V5Ge3 (I4/mcm) | vdW-DF-cx | spin moment of V 0.00 μB
chalcopyrite ZnSnAs2 (I-42d) | r²SCAN | formation energy -0.26 eV/atom [lab value: formation enthalpy -58.6 kJ/mol, or -0.152 eV/atom]